First-principles data

When Zn3Al2S6 in C2 (partner: Ag(001)) is calculated with DFT-r2SCAN, the r²SCAN adhesion energy per unit area on silver (001) is 0.58 J m⁻².

When SrAs2O6 in P-31m is calculated with DFT-r2SCAN, the r²SCAN adhesion energy per unit area on silver (001) is 0.26 J m⁻², the r2SCAN interface energy with Ag(001) is 1.53 J m⁻² and the Wad/W_coh with Ag(001) (r2SCAN) is 0.13.

We ran DFT-r2SCAN on LaCuOSe in P4/nmm (partner: Ag(001), face: (0 0 1)) and found that its r²SCAN adhesion energy per unit area on silver (001) is 1.20 J m⁻², its Wad/W_coh with Ag(001) (r2SCAN) is 0.60 and its r2SCAN interface energy with Ag(001) is 0.53 J m⁻².

When PbFCl-type LaSF (partner: Ag(001)) is calculated with DFT-r2SCAN, the r²SCAN adhesion energy per unit area on silver (001) is 0.54 J m⁻², the Wad/W_coh with Ag(001) (r2SCAN) is 0.27 and the r2SCAN interface energy with Ag(001) is 1.05 J m⁻².

We ran DFT-r2SCAN on Zn3SeS2 in Cc and found that its r²SCAN adhesion energy per unit area on silver (001) is 0.39 J m⁻², its r2SCAN interface energy with Ag(001) is 1.08 J m⁻² and its Wad/W_coh with Ag(001) (r2SCAN) is 0.19.

We ran DFT-r2SCAN on ScO2 in C2/m (partner: Ag(001), face: (0 0 1)) and found that its r²SCAN adhesion energy per unit area on silver (001) is 0.41 J m⁻².

We ran DFT-r2SCAN on ordered ZnSe0.25S0.75 in P-43m (partner: Ag(001), face: (1 0 0)) and found that its r²SCAN adhesion energy per unit area on silver (001) is 0.53 J m⁻² and its Wad/W_coh with Ag(001) (r2SCAN) is 0.26.

We ran DFT-r2SCAN on La3GaO6 in Cmc21 and found that its r²SCAN adhesion energy per unit area on silver (001) is 0.44 J m⁻², its r2SCAN interface energy with Ag(001) is 1.43 J m⁻² and its Wad/W_coh with Ag(001) (r2SCAN) is 0.22.

We ran DFT-r2SCAN on MgZn2Te3 in Cc and found that its r²SCAN adhesion energy per unit area on silver (001) is 0.47 J m⁻² and its Wad/W_coh with Ag(001) (r2SCAN) is 0.23.

We ran DFT-r2SCAN on YSc3O6 in Ia-3 (partner: Ag(001)) and found that its r²SCAN adhesion energy per unit area on silver (001) is 0.60 J m⁻², its Wad/W_coh with Ag(001) (r2SCAN) is 0.30 and its r2SCAN interface energy with Ag(001) is 1.47 J m⁻².

When BaTa2Nb2O6 in P4/mmm (partner: Ag(001), face: (0 0 1)) is calculated with DFT-r2SCAN, the r²SCAN adhesion energy per unit area on silver (001) is 0.81 J m⁻² and the Wad/W_coh with Ag(001) (r2SCAN) is 0.41.

When In2Si2O7 in P21/c is calculated with DFT-r2SCAN, the r²SCAN adhesion energy per unit area on silver (001) is 0.66 J m⁻², the r2SCAN interface energy with Ag(001) is 1.42 J m⁻² and the Wad/W_coh with Ag(001) (r2SCAN) is 0.33.

We ran DFT-r2SCAN on wurtzite-derived Zn2PN3 and found that its r²SCAN adhesion energy per unit area on silver (001) is 0.75 J m⁻², its r2SCAN interface energy with Ag(001) is 1.65 J m⁻² and its Wad/W_coh with Ag(001) (r2SCAN) is 0.37.